{"compound": "AlWNbTi", "space_group": "P4mm, No. 99", "system": "at 2.5 GPa", "method": "r2SCAN meta-GGA", "cell volume per atom [Å^3/atom]": 16}
{"compound": "TaNbZr2N4", "space_group": "Pmm2, No. 25", "method": "PET-OMat-S (machine-learned potential)", "cell volume per atom [Å^3/atom]": 11}
{"compound": "Ga4Te3Se", "space_group": "P3m1", "system": "at 3 GPa", "method": "HSE06+D3(BJ)", "cell volume per atom [Å^3/atom]": 26}
{"compound": "CdCaF4", "space_group": "I41/amd, No. 141", "method": "DFT (PBEsol)", "cell volume per atom [Å^3/atom]": 13}
{"compound": "YLuCu2Te4", "space_group": "P2/m", "method": "optPBE-vdW", "cell volume per atom [Å^3/atom]": 28}
{"compound": "GaAl3C2O2", "space_group": "Fmm2, No. 42", "system": "-1.6% uniaxial strain along [010]", "method": "DFT-LDA", "cell volume per atom [Å^3/atom]": 11}
{"compound": "W3SSe5", "space_group": "P3m1, No. 156", "method": "r2SCAN+rVV10", "cell volume per atom [Å^3/atom]": 20}
{"compound": "V2S5", "space_group": "P21/m, No. 11", "method": "PET-MAD-S 1.6+D3(BJ) (machine-learned potential)", "cell volume per atom [Å^3/atom]": 20}
{"compound": "CsAlSeS", "space_group": "Ama2", "system": "+0.5% uniaxial strain along [001]", "method": "r2SCAN50", "cell volume per atom [Å^3/atom]": 36}
{"compound": "SnCdPAs", "space_group": "I212121, No. 24", "system": "+2% biaxial strain in the (100) plane", "method": "PET-OMAD-S (machine-learned potential)", "cell volume per atom [Å^3/atom]": 27}
{"compound": "ZnCu2SiSeSTe2", "space_group": "Cm, No. 8", "method": "r2SCAN meta-GGA", "cell volume per atom [Å^3/atom]": 23}
{"compound": "CuBa4LiC2O10", "space_group": "I-42m, No. 121", "system": "+1.5% uniaxial strain along [100]", "method": "r2SCAN meta-GGA", "cell volume per atom [Å^3/atom]": 14}